First-principles data

Li2SnGeBr6 (R3) by PBEsol (remark: without LO-TO splitting) → highest-frequency Γ mode without LO–TO splitting 261 1/cm